Crystal & Case & Theory & Remark & Result \\
\hline
Si(110) with a full monolayer of atomic H in atop positions & ordered monolayer of the alkene C6H12 (Si-H* + R-CH=CH2 → Si-CH2CH2R*, R = butyl), areal density 3.19 nm⁻², 2-molecule supercell & rev-vdW-DF2 & - & no. of gauche bonds in tails 0 per cell; number of adsorbate–surface bonds averaged over the molecules 1 per molecule; average C–Si bond length (molecule–surface) 1.92 Å \\
pristine (111) facet of Ag & ordered monolayer of the amine C18H39N (R-NH2 → RNH2*, R = octadecyl), areal density 4.63 nm⁻², 1-molecule supercell & rev-vdW-DF2 & - & no. of gauche bonds in tails 0 per cell; number of adsorbate–surface bonds averaged over the molecules 1 per molecule; bond distance between the adsorbate N and the surface Ag 2.51 Å \\
pristine (111) facet of Ni & ordered monolayer of the sulfonic acid C8H18O3S (R-SO3H → RSO3* + ½ H2, R = octyl), areal density 3.21 nm⁻², 1-molecule supercell & rev-vdW-DF2 & - & no. of gauche bonds in tails 0 per cell; number of adsorbate–surface bonds averaged over the molecules 2 per molecule; average O–Ni bond length (molecule–surface) 1.96 Å \\
bare Pd(111) & ordered monolayer of the phosphonic acid C12H27O3P (R-PO(OH)2 → RPO3H* + ½ H2, R = dodecyl), 3.81 molecules per nm², 1 per cell & rev-vdW-DF2 & r2SCAN+rVV10's magnetism here may be an artefact & no. of gauche bonds in tails 0 per cell; number of adsorbate–surface bonds averaged over the molecules 2 per molecule; average O–Pd bond length (molecule–surface) 2.14 Å \\
bare Rh(111) & ordered monolayer of the phosphonic acid C6H6F9O3P (R-PO(OH)2 → RPO3H* + ½ H2, R = 1H,1H,2H,2H-perfluorohexyl), 2.3 molecules per nm², 1 per cell & rev-vdW-DF2 & - & no. of gauche bonds in tails 0 per cell; number of adsorbate–surface bonds averaged over the molecules 2 per molecule; average O–Rh bond length (molecule–surface) 2.10 Å \\
unmodified AlN (10-10) surface & ordered monolayer of the thiol C6H5F9S (R-SH → RS* + H*, R = 1H,1H,2H,2H-perfluorohexyl, H* on a surface anion), areal density 2.59 nm⁻², 2-molecule supercell & rev-vdW-DF2 & - & no. of gauche bonds in tails 0 per cell; number of adsorbate–surface bonds averaged over the molecules 2 per molecule; average S–Al bond length (molecule–surface) 2.39 Å; bond distance between the adsorbate F and the surface Al 2.13 Å \\
bare W(110) & ordered monolayer of the thiol C18H38S (R-SH → RS* + ½ H2, R = octadecyl), 3.54 molecules per nm², 1 per cell & rev-vdW-DF2 & - & no. of gauche bonds in tails 0 per cell; number of adsorbate–surface bonds averaged over the molecules 4 per molecule; average S–W bond length (molecule–surface) 2.63 Å \\
bare GeO$_2$(110) in the rutile structure & ordered monolayer of the thiol C4H10S (R-SH → RS* + H*, R = butyl, H* on a surface anion), areal density 4.2 nm⁻², 3-molecule supercell & rev-vdW-DF2 & sensitive to the slab's thickness; not every molecule is bonded to the surface; protons moved, so the layer isn't quite the equation's product & no. of gauche bonds in tails 0 per cell; number of adsorbate–surface bonds averaged over the molecules 0.67 per molecule; average S–Ge bond length (molecule–surface) 2.29 Å \\